Calculated properties

compound & case & method & remark & activation energy Ea for diffusion of the defect with charge +2 between 100 and 400 °C [eV] & common logarithm of the pre-exponential diffusion constant D₀ in cm² s⁻¹, charge state +2, 100 to 400 °C \\
\hline
O-vacancy defect in a-InGaZnO4 cooled at 270 K ps⁻¹ & 168-atom sample no. 1 & HSE06 (relaxed in HSE06) + transition-state theory with r²SCAN prefactors & a learned potential made the glass; not checked against measurements; the highest saddle's energy is only estimated; corrected for the glass's own relaxation & 1.60 & -0.3 \\